- orthorhombic RbSb3Se5 (No. 62): r²SCAN+rVV10 shifted to the HSE06 gap calculated blueshift of the absorption onset from the bandgap 0.05 eV, absorption threshold for vertical transitions at α = 10 μm⁻¹ 1.77 eV, linear absorption coefficient (direct transitions, 589 nm) 25 per μm, maximum theoretical PV efficiency for a 0.5-micrometer-thick absorber (direct absorption only) 29.6 %
- monoclinic titanium sesquioxide (Ti2O3) (No. 9): r²SCAN+U shifted to the HSE06 gap calculated blueshift of the absorption onset from the bandgap 0.24 eV, absorption threshold for vertical transitions at α = 10 μm⁻¹ 2.30 eV, linear absorption coefficient (direct transitions, 589 nm) 6.0 per μm, maximum theoretical PV efficiency for a 0.5-micrometer-thick absorber (direct absorption only) 18.6 %